Calculated properties

- ordered W0.6Mo0.4 in C2/m, ε_biax = -1% in the (010) plane: PBE volume 15.9 Å³ per atom
- SbVO4 in I-4m2: SevenNet-0 (machine-learned potential) (remark: not the ground state) lowest optical phonon at the zone centre (negative if imaginary) 147.2 cm⁻¹